First-principles data

rev-vdW-DF2 run on C₆H₆(ads) on Pt(111) finished: d_min(C–Pt), adsorbate C to surface Pt = 2.16 angstrom, longest carbon-carbon bond length in the adsorbate = 1.47 angstrom